| Crystal | Space group | Case | Method | Remark | Result |
|---|---|---|---|---|---|
| Li3AgZn | P21/m | (112) surface | r²SCAN | - | r2SCAN-calculated energy of nondissociative adsorption of NH3 -0.73 eV |
| tetragonal ThW2Si2C | P4/mmm, #123 | - | r²SCAN | - | modulus of rigidity 112 GPa; Young's modulus 286 GPa |
| rhombohedral NaTlO2 | R-3m, #166 | - | r²SCAN+rVV10 | - | formation energy -1.27 eV/atom |
| ZrAuAl2 | P4/mmm | - | r²SCAN | - | magnetization M 0.00 Bohr magnetons per atom |
| Mg16TeS15 | I-43m | (110) surface | r²SCAN | - | γ_surf 0.62 J m⁻² |
| A15 Ta3Au(110) surface | - | - | r²SCAN+rVV10 | - | work function Φ 4.54 eV |
| monoclinic K2Te2O5 | P2_1/c, #14 | - | r²SCAN | - | electron polaron level depth (E_CBM − ε_pol) 3.19 eV; self-trapping energy EST for electrons 1.18 eV; Te-centered electron polaron level depth 3.19 eV |
| antifluorite Rb2Te | - | - | r²SCAN | - | magnetization M 0.00 Bohr magnetons per atom |
| triclinic Sr24NbW7O48 | P-1, #2 | - | r²SCANh | the magnetic order is undecided | maximum local magnetic moment 0.25 μ_B; saturation magnetisation μ_0M_s 0.01 T |
| chalcopyrite AgAlSe2(102) surface | I-42d, #122 | - | r²SCAN | - | γ_surf 0.46 J m⁻² |
| orthorhombic NaFe(SeO3)2 | Pna2_1, #33 | - | r²SCAN+U | - | calculated smallest direct gap 2.75 eV; calculated Eg (with SOC) 2.74 eV |
| cubic TiTa3N4 | Pm-3m, #221 | - | r²SCAN | - | average volume per atom 10.4 Å³/atom |
| triclinic Ni2HTeO6 | P1, #1 | - | r²SCAN | - | formation energy -1.04 eV/atom |
| monoclinic Nb3Mo7(101) surface | C2/m, #12 | - | r²SCAN+rVV10 | - | γ_surf 3.22 J m⁻² |
| orthorhombic Ba2ZnS3 | Pnma, #62 | - | r²SCAN+rVV10 | - | formation energy -1.98 eV/atom |
| tetragonal Ti4Ga2AlGe5 | I-4m2, #119 | B interstitial (B(i)) | r²SCAN | - | binding energy Eb of one inserted B atom -1.20 eV; relaxation volume of one B interstitial 10.4 Å³; change in total magnetization of the cell upon insertion of one B atom 0.00 μ_B |
| Ti4SnSb | P-6m2 | - | r²SCAN | - | modulus of rigidity 51 GPa; Young's modulus 133 GPa |
| AgTa3O8 | Ibam | - | HSE | - | calculated smallest direct gap 3.80 eV; calculated Eg (with SOC) 3.75 eV; crystallographic density Dx 9.74 g cm⁻³; E_compound − E_competing phases 21 meV/atom |
| Ag2ZnIn2S5 | C2 | - | HSE | - | magnetization M 0.00 Bohr magnetons per atom |
| rhombohedral Ca2Pd3Ge(01-12) surface | R-3m, #166 | - | r²SCAN | - | work function Φ 3.45 eV |
| monoclinic Sc4Te5Se | C2/m, #12 | - | r²SCAN+rVV10 | - | average volume per atom 28.5 Å³/atom |
| tetragonal PdZn15Sn16Sb32 | P-4, #81 | - | HSEsol | - | formation energy -0.09 eV/atom |
| triclinic La12Sn5Se28 | P1, #1 | - | r²SCAN+rVV10 | - | average volume per atom 27.9 Å³/atom |
| tetragonal Mo9NiSi6 | I-42m, #121 | - | r²SCAN | - | crystallographic density Dx 8.13 g cm⁻³; E_compound − E_competing phases 41 meV/atom; atomisation energy per atom 5.58 eV/atom; density of states at the Fermi level 0.52 per eV per atom |
| tetragonal ScAsS(001) surface | P4/nmm, #129 | - | r²SCAN+rVV10 | - | E_vac − E_VBM 5.70 eV |
| monoclinic LiCu2As2 | C2/m, #12 | - | r²SCAN | - | modulus of rigidity 29 GPa; Young's modulus 78 GPa |
| monoclinic Ag3TeS | P2_1/c, #14 | carriers: holes | HSE06 with spin-orbit coupling where it matters, at 300 K | - | HSE06 density-of-states hole mass mdh 0.60 m0 |
| triclinic As2Te3O11 | P-1, #2 | - | r²SCAN+rVV10 | - | magnetization M 0.00 Bohr magnetons per atom |
| triclinic Li2OsO4 | P-1, #2 | - | r²SCAN+rVV10 | - | magnetization M 0.00 Bohr magnetons per atom |
| monoclinic BaY4Si5O17 | P2_1/m, #11 | - | r²SCAN | - | calculated energy band gap 5.57 eV |
| orthorhombic MgCd3Se4 | Pmn2_1, #31 | - | the study of doping limits (r²SCAN+rVV10, against HSE06's band edges) | - | p-type doping limit above the VBM -0.06 eV; depth of the n-type pinning level below the bottom of the conduction band -0.58 eV |
| monoclinic Y5W2O12 | C2/m, #12 | - | r²SCAN | - | crystallographic density Dx 6.64 g cm⁻³; E_compound − E_competing phases 15 meV/atom; atomisation energy per atom 7.09 eV/atom |